DFT results

## tetragonal Bi₅Ba₈Te (space group #82)
r²SCAN+rVV10 results
number of electrons in occupied 5s states per Te atom: 1.9
DOS-weighted average of E − EF over occupied Te 5s states: -10.49 eV
number of electrons in occupied 5p states per Te atom: 5.4
DOS-weighted average of E − EF over occupied Te 5p states: -2.28 eV

## orthorhombic Mn₃CAs (space group #63)
r²SCAN results
number of electrons in occupied 4p states per As atom: 4.0
DOS-weighted average of E − EF over occupied As 4p states: -4.55 eV

## monoclinic C₄H₆CdO₂S₄ (space group #15)
r²SCAN+rVV10 results
number of electrons in occupied 2p states per O atom: 4.0
DOS-weighted average of E − E_VBM over occupied O 2p states: -5.58 eV
number of electrons in occupied 3p states per S atom: 4.4
DOS-weighted average of E − E_VBM over occupied S 3p states: -2.33 eV

## tetragonal PtPdIrRu (space group #99)
r²SCAN results
number of electrons in occupied 4d states per Ru atom: 7.1
DOS-weighted average of E − EF over occupied Ru 4d states: -3.42 eV
number of electrons in occupied 5d states per Ir atom: 7.8
DOS-weighted average of E − EF over occupied Ir 5d states: -3.74 eV
number of electrons in occupied 4d states per Pd atom: 9.2
DOS-weighted average of E − EF over occupied Pd 4d states: -3.05 eV